* Ni3ZnN(100) surface [Pm-3m]: PET-MAD (on structures that it relaxed, not DFT) MLIP activation barrier E_a for NH3 dissociation from the gas phase at MLIP-optimized geometries 0.19 eV, NH3 dissociation barrier from the adsorbed state, with energies and relaxed structures from a machine-learned interatomic potential 1.41 eV
* TmNiBC [P4/nmm], (001) surface: PET-MAD (on structures that it relaxed, not DFT) MLIP activation barrier E_a for NH3 dissociation from the gas phase at MLIP-optimized geometries 0.00 eV, NH3 dissociation barrier from the adsorbed state, with energies and relaxed structures from a machine-learned interatomic potential 0.70 eV
* Sr4Zn2SiSb3(100) surface [Cm]: PET-MAD (on structures that it relaxed, not DFT) MLIP activation barrier E_a for NH3 dissociation from the gas phase at MLIP-optimized geometries 0.35 eV, NH3 dissociation barrier from the adsorbed state, with energies and relaxed structures from a machine-learned interatomic potential 1.06 eV
* LaMgSnSb(102) surface [P4/nmm]: PET-MAD (on structures that it relaxed, not DFT) MLIP activation barrier E_a for NH3 dissociation from the gas phase at MLIP-optimized geometries 0.00 eV, NH3 dissociation barrier from the adsorbed state, with energies and relaxed structures from a machine-learned interatomic potential 0.80 eV
* LuAgGe [P-62m], (11-21) surface: PET-MAD (on structures that it relaxed, not DFT) MLIP activation barrier E_a for NH3 dissociation from the gas phase at MLIP-optimized geometries 0.00 eV, NH3 dissociation barrier from the adsorbed state, with energies and relaxed structures from a machine-learned interatomic potential 0.97 eV
* La2Sb(001) surface [I4/mmm]: PET-MAD (on structures that it relaxed, not DFT) MLIP activation barrier E_a for NH3 dissociation from the gas phase at MLIP-optimized geometries 0.37 eV, NH3 dissociation barrier from the adsorbed state, with energies and relaxed structures from a machine-learned interatomic potential 1.25 eV
* ZrTiGe(001) surface [I4/mmm]: PET-MAD (on structures that it relaxed, not DFT) MLIP activation barrier E_a for NH3 dissociation from the gas phase at MLIP-optimized geometries 0.43 eV, NH3 dissociation barrier from the adsorbed state, with energies and relaxed structures from a machine-learned interatomic potential 1.22 eV
* SrCoN(110) surface [Cmcm]: PET-MAD (on structures that it relaxed, not DFT) MLIP activation barrier E_a for NH3 dissociation from the gas phase at MLIP-optimized geometries 0.00 eV, NH3 dissociation barrier from the adsorbed state, with energies and relaxed structures from a machine-learned interatomic potential 0.51 eV